Calculated properties

r2SCAN run on ScCoIn (Cmcm) finished: reflectivity for light of wavelength 450 nm = 47 %, reflectivity for light of wavelength 550 nm = 47 %, reflectivity for light of wavelength 633 nm = 44 %, reflectivity for light of wavelength 650 nm = 44 %
r2SCAN run on ZrTi2Sb3 (Pmc21) finished: bare plasma frequency ω_pl = 1.37 eV, RMS Fermi velocity = 2.16 ×10⁵ m/s, ρ_0λ product = 60.6 ×10⁻¹⁶ Ω m², lowest plasma frequency ω_p = 0.92 eV, maximum plasma frequency = 1.57 eV, product of bulk resistivity and mean free path (ρ_0λ) along the optimal axis = 48.4 ×10⁻¹⁶ Ω m²